DFT results

## amorphous oxide with a metal composition of In:Ga:Zn = 4:1:1, O atom (bonded to 3 In; 3.16 Å from the defect) at an O vacancy (charge +2; the missing O was bonded to 1 In, 1 Ga and 2 Zn; nearest metals In at 2.3 Å, Zn at 2.4 Å, Zn at 2.5 Å, Ga at 3.1 Å and Zn at 3.2 Å)
r2SCAN results
remark: such values missed their lab check; a learned potential made the glass; includes a lasting rearrangement of the glass
¹⁷O quadrupolar coupling constant C_Q: 5.73 MHz
η (EFG): 0.16

## Eu-doped monoclinic Hf0.5Zr0.5O2 (P21/c) with Eu on 6.25% of cation sites and charge-compensating vacancies on 1.56% of O sites, no applied stress, one SQS realization with cell contents Hf15Zr15Eu2O63
r2SCAN+rVV10 results
effective coordination number of Eu: 6.8
d_mean(Eu), bond length: 2.306 Å
effective coordination number of Hf: 6.6
d_mean(Hf), bond length: 2.127 Å
effective coordination number of Zr: 6.6
d_mean(Zr), bond length: 2.136 Å

## AlNi (Pm-3m), glide by [001] on the (110) slip plane, 3% compressive strain normal to the plane, including the work done against the constant normal stress
LDA on r2SCAN geometries results
remark: not checked against measurements
γ_us (normal and lateral relaxation): 936 mJ/m²

## Ru monomer at an A step (square microfacet) on Rh(111)
RPBE results
remark: functionals disagree on its spin
adatom energy at the step bottom relative to the terrace: -1.063 eV

## gas-phase dissociation GeHMeCl2⁺ → GeHCl2⁺ + CH3
ωB97M-V//ωB97X-D3(BJ) results
remark: not checked against measurements
dissociation energy at 0 K: 0.97 eV

## GaN in the flat-layer P6_3/mmc-type hexagonal structure (planarity imposed), 8.33% of cation sites occupied by B, epitaxially strained to the (0001) plane of the wurtzite phase at +3% biaxial strain, single Ga44B4N48 SQS
HSE06 on r2SCAN+rVV10 geometries results
remark: not checked against measurements
highest occupied level with respect to that of the wurtzite film, using the anions for alignment: 0.02 eV
E_CBM − E_CBM(wurtzite film), aligned at the anions: 0.07 eV

## the gas-phase reaction SbH2(NHMe) → SbH + MeNH2
PBE0-D3(BJ) results
remark: not checked against measurements; the products need a change of spin
H_TS − H_reactants at 298 K, single step: 170.4 kJ/mol
entropy change from reactants to transition state at 298 K and 1 bar, one step: -1 J/(mol K)

## clean (001) facet of m-HfO2, etch step CF4(g) → CF3 (on 1 Hf and 1 O) + F (on 2 Hf) (CF4 breaking its C-F bond), 1.06 nm^2 surface supercell
ωB97M-V//r2SCAN+rVV10 results
remark: not checked against measurements; the surface is metastable, as it has a lower form
ΔE_ads before reaction (negative if bound): -0.36 eV
energy change from the separated reactants to the product: -3.05 eV

## pristine (001) facet of monoclinic-phase WO3, ordered monolayer of the phosphonic acid C2H7O3P (R-PO(OH)2 → RPO3H* + H*, R = ethyl, H* on a surface anion)
BEEF-vdW on rev-vdW-DF2 geometries results
remark: this kind of calculation missed its lab check; at one density or more, protons moved, so the layer isn't quite the equation's product
preferred areal density based on per-molecule energy (1.84 versus 3.69): 1.84 molecules/nm²

## amorphous oxide with a metal composition of In:Ga:Zn = 1:2:1, O atom (bonded to 2 In and 1 Ga; 2.74 Å from the defect) at interstitial H (charge -1; as H on metal; nearest metals In at 1.8 Å, Ga at 2.2 Å, Ga at 2.7 Å, Zn at 3.1 Å and In at 3.1 Å)
r2SCAN results
remark: such values missed their lab check; a learned potential made the glass; usually not the lowest form at this charge; the sign means little, as η is near 1
¹⁷O quadrupolar coupling constant C_Q: -4.57 MHz
η (EFG): 0.95

## gas-phase dissociative ionization e⁻ + InMe(OiPr) → In(OiPr)⁺ + CH3 + 2 e⁻
r2SCAN-D4//ωB97X-D3(BJ) results
remark: not checked against measurements
thermodynamic energy threshold E_thr at 0 K: 8.76 eV

## the gas-phase dissociation NFBr⁻ (in loosely held pieces) → NF⁻ + Br
ωB97M-V//ωB97X-D3(BJ) results
remark: not checked against measurements
dissociation energy at 0 K: 3.08 eV

## clean GaSb(110), reaction Si (adatom) + Ga (top layer) → Si (top layer) + Ga (adatom) (an adatom's exchange into the top layer), 1.58 nm² cell
transition-state theory on HSE06-D3(BJ)//r2SCAN+rVV10 results
remark: not checked against measurements
log10 of the rate coefficient in s⁻¹ for the barrier crossing out of an intermediate at 400 °C: 4.9
log10 of the rate coefficient in s⁻¹ for the barrier crossing out of an intermediate at 550 °C: 6.3
log10 of the rate coefficient in s⁻¹ for the barrier crossing out of an intermediate at 700 °C: 7.3

## NiSi (Pnma), Ni on Si's site
r2SCAN + dilute-defect thermodynamics results
remark: not checked against measurements
E_f,eff (low T, stoichiometric composition): 1.72 eV

## α-cristobalite SiO2(101) with 4.9 single silanols per nm², reaction O-Sn(NMe2)3* + H2O → O-Sn(NMe2)2(OH)* + HNMe2 (co-reactant's ligand exchange; following O-H* + Sn(NMe2)4 → O-Sn(NMe2)3* + HNMe2; the grafted Sn is bonded to one O of the surface), 1.63 nm² cell
ωB97M-V//r2SCAN+rVV10 results
remark: r2SCAN+rVV10 missed its lab check on barriers; a barrierless path may exist; a lower path may exist
activation barrier relative to the adsorbed state: 0.35 eV
ΔE_TS with reactants at infinite separation as reference: -0.37 eV
E_a,rev (from adsorbed products): 0.34 eV
max(E_j − E_i) over all states i and later states j of the reaction path, including the desorbed state: 0.68 eV

## amorphous oxide with a metal composition of In:Ga:Zn = 4:2:3, In atom (bonded to 5 O; 3.39 Å from the defect) at interstitial H (charge +1; as a hydroxyl; nearest metals Ga at 2.4 Å, Zn at 2.5 Å, In at 2.5 Å, Zn at 2.7 Å and In at 2.7 Å)
LAK on r2SCAN geometries results
remark: such values missed their lab check, which had only other elements; a learned potential made the glass
¹¹⁵In quadrupolar coupling constant C_Q: 203 MHz